DFT-r2SCAN gives Tc at the Hf position in monoclinic HfO₂ (space group P2₁/c, no. 14) (net magnetization 2 μB (q = +1), 3 μB (q = 0)) a mass-weighted displacement ΔQ between the charge states (+1/0) of 3.38 amu^½ Å and a largest displacement of an atom between the charge states (+1/0) of 0.34 Å.
DD-r2SCAN predicts that an Ag interstitial (Agᵢ) in beta-Si₃N₄ (spin magnetic moments of 0 and 1 μB in charge states -1 and -2, respectively) (remark: one charge is never the lowest (negative U)) has a mass-weighted displacement ΔQ between the charge states (-1/-2) of 4.96 amu^½ Å and a largest displacement of an atom between the charge states (-1/-2) of 0.60 Å.
HISS gives a substitutional Se impurity at the C site (Se_C) in 4H-SiC (space group P6₃mc) (h configuration on the C sublattice, M(q = +1) = 1 μ_B, M(q = 0) = 0 μ_B) a mass-weighted displacement ΔQ between the charge states (+1/0) of 1.15 amu^½ Å and a largest displacement of an atom between the charge states (+1/0) of 0.15 Å.
DFT-r2SCAN gives B on Si's site next to a vacancy of O in alpha-quartz SiO2 (space group P3221) (net spin 1 μB at charge 0 and 0 μB at charge -1) (remark: the pair isn't bound at some charges) a mass-weighted displacement ΔQ between the charge states (0/-1) of 7.19 amu^½ Å and a largest displacement of an atom between the charge states (0/-1) of 0.92 Å.
DFT-HSE06 gives B on Si's site next to interstitial Ni in diamond cubic Si (space group Fd-3m) (net spin 1 μB at charge 0 and 0 μB at charge -1) a mass-weighted displacement ΔQ between the charge states (0/-1) of 1.94 amu^½ Å and a largest displacement of an atom between the charge states (0/-1) of 0.19 Å.
DFT-r2SCAN predicts that a substitutional Rh impurity at the Ga site (Rh_Ga) in wurtzite GaN (spin magnetic moments of 0 and 1 μB in charge states +2 and +1, respectively) has a mass-weighted displacement ΔQ between the charge states (+2/+1) of 1.49 amu^½ Å and a largest displacement of an atom between the charge states (+2/+1) of 0.13 Å.